Simulation summary

- Ti2NbO6 (P42/mnm), (110) surface: DFT-r2SCAN surface energy 0.7 J/m2
- Al2CNOSc (R-3m), (10-11) surface: DFT-r2SCAN surface energy 2.0 J/m2